According to DFT-r2SCAN, the Vac_N defect in wurtzite GaN (space group P63mc, #186) (net magnetization 1 μB (q = +2), 0 μB (q = +1)) (remark: one charge is never the lowest (negative U); one charge would lose its carrier to a band; such barriers missed their lab check, and real ones can be far lower) has an E_b,p (classical, CC diagram, q = +1 before capture) of 0.27 eV.
According to DD-RSH-CAM, Zn on Mo's site in 2H-MoSe2 (space group P63/mmc) has a lowest stable charge state of -2 e.
At the DFT-HSE06 level, an interstitial H2 molecule in amorphous In-Ga-Zn oxide (In:Ga:Zn = 1:1:4) (Fermi level at the conduction band minimum, against H2 gas) (remark: a learned potential made the glass; not checked against measurements) shows a std. dev. of E_form among sites neighboring voids where H2 does not dissociate (charge 0) of 0.13 eV.
At the ωB97M-V//r2SCAN+rVV10 level, the reaction Mg(THF)* + THF(g) → Mg(THF)2* at a top Mg atom (originally bonded to 5 Cl) on (10-14) MgCl2 surface (1.56 nm² surface cell) (remark: not checked against measurements; a state may be metastable) shows a reaction energy of ligand uptake of -0.49 eV.
According to PBE0-D3(BJ)//ωB97X-D3(BJ), the gas-phase ion-pair formation e⁻ + Rh(CO)(CNMe) → Rh(CNMe)⁻ + CO⁺ + e⁻ (CNMe: methyl isocyanide) (remark: not checked against measurements) has an E_th (thermochemical, 0 K) of 15.18 eV.
At the RPBE on r2SCAN geometries level, vacancy-mediated In diffusion in TiAl3 (space group I4/mmm, #139) (replacing aluminum, paired with a vacancy on the Al sublattice, rich limits from elemental solids or vacancy formation energy falling to zero, secondary compounds ignored) (remark: the same calculation in r2SCAN missed its lab check; an upper bound; diffusion in real samples may be far faster) shows an activation energy for diffusion including vacancy formation in the titanium-rich limit of 2.40 eV and an activation energy for diffusion including vacancy formation in the aluminum-rich limit of 2.92 eV.
According to PBE0-D3(BJ), the gas-phase reaction TaCl2 → TaCl + Cl (remark: a ground state's spin is unsure) has a Ta-L bond length in the reactant (L = leaving ligand, bound through Cl) of 2.280 Å, a Σ(Wiberg-Mayer bond orders) to the leaving ligand of 1.00, a relaxed bond force constant k_relaxed for the bond that dissociates of 260 N/m, a total Bader charge of the departing ligand in the reactant complex of -0.64 e and a D_e (frozen fragment geometries) of 552 kJ mol⁻¹.
According to r2SCAN ΔSCF on r2SCAN+rVV10 geometries, a Cl atom (bonded to Zr, and to Ru of the surface; one of 2 alike) of intact adsorbed ZrCl4 on Ru(0001)-p(2×2)-O (θ = 1/4, hcp sites) (adsorbed at a surface density of 0.99 × 10¹⁴ per cm²) (remark: its lab check passed, but had no case like this) has a BE(Cl 2p3/2) relative to the Fermi edge with single-line experimental calibration of 198.48 eV.
At the DFT-PBEsol level, non-polar orthorhombic (Pbcn) HfO2 with Si on 12.5% of the cation sites, with the dopants filling adjacent cation planes in turn, normal to the polar phase's a axis (stress-free, Hf28Si4O64 cell) (remark: not checked against measurements) shows an energy relative to the polar o-phase (Pca2_1) of 23.8 meV per formula unit.
According to DFT-r2SCAN, H_i defect in amorphous In-Ga-Zn oxide, cation ratio In:Ga:Zn = 2:2:1 (charge: -1, H–In bond: 1.75 Å, nearest O to H: 2.45 Å) (remark: a learned potential made the glass; this method's wavenumbers just missed their lab check) has a frequency of the highest harmonic H mode of 1688 cm^-1 and a Bader charge on H of -0.38 e.
At the scalar-relativistic ωB97M-V level, an isolated pair of neutral K and Pb atoms (lowest electronic state found, classical scattering by the repulsive part of the potential, by centre-of-mass energy) (remark: not checked against measurements) shows a cross section for momentum transfer at an energy of 100 eV of 5.04 Å², a cross section for momentum transfer at an energy of 300 eV of 3.01 Å², a cross section for momentum transfer at an energy of 1000 eV of 1.60 Å² and a cross section for momentum transfer at an energy of 3000 eV of 0.823 Å².
According to HSE06 on r2SCAN geometries, an O atom (bonded to 2 In and 1 Ga; 2.91 Å from the defect) at an O vacancy (charge 0; the missing O was bonded to 2 Ga and 1 Zn; nearest metals Ga at 1.4 Å, Ga at 1.6 Å, Zn at 2.2 Å, Ga at 3.3 Å and In at 3.3 Å) in amorphous InGaZnO4 of low density (5.24 g/cm³) (remark: such values missed their lab check; a learned potential made the glass) has an oxygen-17 quadrupolar coupling C_Q of 6.17 MHz.
According to PBE0-D3(BJ)//ωB97X-D3(BJ), the bimolecular gas-phase abstraction step CH3 + MoF6 → CH3F + MoF5 (remark: the same calculation in ωB97M-V missed its lab check on transition metals' reaction enthalpies) has a reaction enthalpy ΔH_r (298 K) of -100.8 kJ mol⁻¹.
According to DD-r2SCAN + one-dimensional multiphonon theory with HSE06 coupling, the Sc_Hf defect in monoclinic HfO2 (space group P21/c, #14) (net magnetization 2 μB (q = +1), 1 μB (q = 0)) (remark: the same atoms are lower as another defect; the carrier changes its orbital on the way; the host also self-traps holes; from an extrapolated curve; such values missed their lab check badly, and real capture can be far faster) has a hole capture cross section by direct multiphonon emission at 300 K for the defect in charge state 0 of 8.6e-15 cm².
According to LAK on r2SCAN+rVV10 geometries, 2H-MoS2 (P63/mmc) with As on 6.25% of the S sites (2.3×10²¹ cm⁻³) (bulk layered crystal, periodic array of neutral dopants, at the undoped r2SCAN+rVV10 lattice, no spin-orbit coupling) (remark: the same calculation in HSE06 missed its lab check) has a computed change in the gap between the host-like VBM and CBM on doping of -0.195 eV.
According to rev-vdW-DF2//r2SCAN+rVV10, bis(dimethylamino)dimethylsilane adsorbed on bare Cu(111) slab (0.88 nm² supercell) (remark: this method missed its lab check on desorption) has a molecular ΔE_ads (negative for binding) of -0.77 eV.